cubic Fe(110) on orthorhombic HfSi(001) by r2SCAN+rVV10 -> work of separation (WoS) 3.50 J/m², minimum interfacial distance 2.27 Å, work function difference (Fe minus HfSi) 1.16 eV
B3 AlSb(110) on half-Heusler ZrCoBi(110), coincidence cell 2 by r2SCAN+rVV10 -> work of separation (WoS) 1.67 J/m², minimum interfacial distance 2.33 Å, interfacial dipole 0.641 eV
P21/c LaTaO4(001) on R3m MoS2(0001) by r2SCAN+rVV10 -> work of separation (WoS) 0.377 J/m², minimum interfacial distance 2.92 Å, interfacial dipole -0.137 eV
MgCu2-type YNi₂(110) on hexagonal MnSb(101̄0) by r2SCAN+rVV10 -> work of separation (WoS) 2.50 J/m², minimum interfacial distance 2.46 Å, work function difference (YNi₂ minus MnSb) -1.61 eV
P-3m1 Nd2O2S(0001) on Cmcm Ta3N5(001) by r2SCAN+rVV10 -> work of separation (WoS) 1.68 J/m², minimum interfacial distance 2.02 Å, interfacial dipole -0.0992 eV
tetragonal Sn(101) on CsCl-type ErMg(110) by r2SCAN+rVV10 -> work of separation (WoS) 2.12 J/m², minimum interfacial distance 2.89 Å, work function difference (Sn minus ErMg) 0.346 eV
Fm-3m CdO(100) on P42/mnm SnO2(110) by r2SCAN+rVV10 -> work of separation (WoS) 1.57 J/m², minimum interfacial distance 2.08 Å, interfacial dipole -3.14 eV
tetragonal GeO₂(100) on rhombohedral GeSb₂Te₄(0001) by r2SCAN+rVV10 -> work of separation (WoS) 0.268 J/m², minimum interfacial distance 3.10 Å, interfacial dipole 1.01 eV
trigonal IrGe₄(101̄1) on cubic TaN(100) by r2SCAN+rVV10 -> work of separation (WoS) 2.06 J/m², minimum interfacial distance 2.47 Å, work function difference (IrGe₄ minus TaN) 1.58 eV
Pnnm In4Te3(010) on F-43m ZnS(110) by r2SCAN+rVV10 -> work of separation (WoS) 0.202 J/m², minimum interfacial distance 2.77 Å, interfacial dipole -0.371 eV
cubic NbRuSb(100) on tetragonal BaTiO₃(100) by r2SCAN+rVV10 -> work of separation (WoS) 1.56 J/m², minimum interfacial distance 1.94 Å, interfacial dipole -0.0929 eV
Fm-3m Au(111) on R-3m Y2C(0001) by r2SCAN+rVV10 -> work of separation (WoS) 3.61 J/m², minimum interfacial distance 2.91 Å, work function difference (Au minus Y₂C) 1.16 eV
orthorhombic Cu₂ZnSiS₄(010) on cubic KCl(100), coincidence cell 2 by r2SCAN+rVV10 -> work of separation (WoS) 0.254 J/m², minimum interfacial distance 2.41 Å, interfacial dipole 0.943 eV
orthorhombic perovskite GdGaO₃(100) on tetragonal CuGaS₂(110) by r2SCAN+rVV10 -> work of separation (WoS) 1.26 J/m², minimum interfacial distance 1.91 Å, interfacial dipole -1.29 eV
fcc Ni(100) on face-centered cubic Th(100) by r2SCAN+rVV10 -> work of separation (WoS) 4.22 J/m², minimum interfacial distance 2.71 Å, work function difference (Ni minus Th) 1.46 eV
Imm2 Cu2GeTe3(010) on Fm-3m TaN(100) by r2SCAN+rVV10 -> work of separation (WoS) 0.883 J/m², minimum interfacial distance 2.84 Å, work function difference (Cu₂GeTe₃ minus TaN) 1.62 eV
t-ZrO₂(001) on monoclinic SrBi₂O₄(100), coincidence cell 2 by r2SCAN+rVV10 -> work of separation (WoS) 0.639 J/m², minimum interfacial distance 2.07 Å, interfacial dipole 2.23 eV
cubic InSb(110) on chalcopyrite AgInTe₂(110) by r2SCAN+rVV10 -> work of separation (WoS) 0.916 J/m², minimum interfacial distance 2.69 Å, interfacial dipole -0.256 eV
I4/mmm Ca4Sb2O(001) on P63mc GaN(10-10) by r2SCAN+rVV10 -> work of separation (WoS) 1.03 J/m², minimum interfacial distance 2.33 Å, interfacial dipole -0.643 eV
cubic ZrO₂(110) on B1 MgO(100), coincidence cell 2 by r2SCAN+rVV10 -> work of separation (WoS) 1.03 J/m², minimum interfacial distance 2.25 Å, interfacial dipole 0.501 eV
cubic Mo₃Ge(111) on hexagonal Ru(0001) by r2SCAN+rVV10 -> work of separation (WoS) 5.03 J/m², minimum interfacial distance 2.50 Å, work function difference (Mo₃Ge minus Ru) -1.10 eV
C2/m CuAl(11-2) on P42/nmc ZrO2(100) by r2SCAN+rVV10 (remark: this method failed a lab check: work of separation) -> work of separation (WoS) 1.61 J/m²
tetragonal Sn(100) on P-Ti₃AlC(110) by r2SCAN+rVV10 -> work of separation (WoS) 3.20 J/m², minimum interfacial distance 2.80 Å, work function difference (Sn minus Ti₃AlC) 0.728 eV
cubic SrTiO₃(110) on cubic KMgF₃(110), coincidence cell 2 by r2SCAN+rVV10 -> work of separation (WoS) 2.21 J/m², minimum interfacial distance 2.01 Å, interfacial dipole -0.0473 eV